{"compound": "bare α-Al₂O₃(0001) slab", "system": "ordered monolayer of the alcohol C18H38O (R-OH → RO* + H*, R = octadecyl, H* on a surface anion), 2.56 molecules/nm², 1 per cell", "method": "BEEF-vdW on rev-vdW-DF2 geometries", "remark": "not checked against measurements", "energy change per molecule on reaction of the gas with the uncoated surface (negative if energy is released) [eV]": -2.68}
{"compound": "(101̄0) 180° domain wall in wurtzite ZnS", "system": "zigzag inversion domain boundary of IDB* type, (0001) biaxial strain of -4%", "method": "r²SCAN+rVV10", "remark": "not checked against measurements", "areal energy density of the domain wall [mJ/m²]": 227.9, "domain-wall motion barrier per unit wall area [mJ/m²]": 350.5, "field needed to eliminate the energy barrier to moving the whole wall at 0 K [MV/cm]": 33, "change in polarization across the domain wall [μC/cm2]": 144.7}
{"compound": "rearranged form of bare C54-TiSi2(001), after adsorbing 15.3 Cl per nm²", "system": "reaction 1/2 Cl2(g) → Cl(surface), lateral cell area of 1.57 nm²", "method": "RPBE//r²SCAN+rVV10", "remark": "not checked against measurements; a rebuilt layer, which a real surface needn't reach", "average ΔE of reaction over the coverage range from zero to the present coverage [eV]": -1.61, "mean energy of reaction for raising the coverage from 11.5 per nm² to this value [eV]": -1.27}
{"compound": "cubic BAs", "space_group": "F-43m", "system": "vacancy of B next to interstitial H, in its lowest form at each charge", "method": "DFT-HSE06", "remark": "not checked against measurements", "minimum principal component of the elastic dipole tensor, charge state -1, Fermi level at the valence band maximum (positive for expansion) [eV]": -3.9, "elastic dipole tensor, middle principal component, q = -1, E_F at VBM, positive if the defect expands the lattice [eV]": 2.7, "largest elastic dipole eigenvalue at charge -1, Fermi energy at the valence-band maximum (positive if the lattice expands) [eV]": 5.8}
{"compound": "one Nb atom on free-standing monolayer 1H-MoS2 with a vacancy of one Mo and three of its S neighbours (cut from the upper face)", "system": "where it lands from below", "method": "r²SCAN+rVV10", "remark": "this method missed its lab check", "signed height from the midplane of the layer, positive above [Å]": -1.47}
{"compound": "thermal ALD of Ru on Ru(0001) using (ethylbenzene)(1,3-cyclohexadiene)Ru(0) followed by O₂", "system": "doses: 10 Pa for 2 s then 100 Pa for 10 s, with 5 s purges, PhEt: ethylbenzene, chd: 1,3-cyclohexadiene", "method": "a mean-field microkinetic model on rev-vdW-DF2 (worse than guessing on published processes)", "remark": "this model missed its lab check; the model has no sink for the precursor's carbon, so any that stays limits growth; self-limited growth", "net Ru GPC at 300 °C [atoms/nm²]": 2.5, "net Ru GPC at 400 °C [atoms/nm²]": 2.9}
{"compound": "amorphous 4:2:3 indium-gallium-zinc oxide", "system": "O atom (bonded to 2 In and 2 Zn; 2.48 Å from the defect) at an O vacancy holding one H (charge +1; as H on metal; the missing O was bonded to 3 In and 1 Zn; nearest metals In at 2.1 Å, In at 2.3 Å, Zn at 2.4 Å, In at 2.7 Å and Zn at 3.1 Å)", "method": "DFT-r2SCAN", "remark": "not checked against measurements; a learned potential made the glass; without the cell's charged background, about 0.2 eV higher per unit of positive charge; with the core hole its sign may differ", "O 1s binding energy shift in the initial-state approximation, relative to the O mean in the pristine film [eV]": -0.33, "initial-state O 1s core-level binding energy shift relative to the same atom in the defect-free structure [eV]": 0.18}
{"compound": "tetragonal P42/nmc HfO₂ with Al and Nb substituting 3.12% and 3.12% of the cations, respectively", "system": "relaxed lattice parameters and positions (zero stress), one Hf₃₀AlNbO₆₄ SQS, no configurational averaging", "method": "r²SCAN+rVV10", "remark": "this method missed its lab check", "total energy relative to the ferroelectric orthorhombic phase (Pca21) [meV per formula unit]": 53.6}